gas-phase ion-pair formation e⁻ + AlMe2(NH2) → AlMe(NH2)⁺ + CH3⁻ + e⁻ | r2SCAN-D4//ωB97X-D3(BJ) (remark: not checked against measurements) | thermochemical threshold at 0 K 9.95 eV
gas-phase dissociative ionization e⁻ + Hmmp → CH3OCH2C(CH3)2⁺ + OH + 2 e⁻, parent molecule: 1-methoxy-2-methyl-2-propanol | ωB97M-V//ωB97X-D3(BJ) | thermochemical threshold at 0 K 10.64 eV
gas-phase dissociative ionization e⁻ + Me2C=CH2 → CH3CCH2 + CH3⁺ + 2 e⁻, parent molecule: isobutene | B2GP-PLYP-D3(BJ)//ωB97X-D3(BJ) (remark: this method's mean absolute error is over its lab check's limit) | thermochemical threshold at 0 K 13.91 eV
Cl⁺ fragment ion production via e⁻ + YCl3(C2H4) → YCl2(C2H4) + Cl⁺ + 2e⁻ in the gas phase | CCSD(T)//ωB97X-D3(BJ) (remark: not checked against measurements) | thermochemical threshold at 0 K 17.81 eV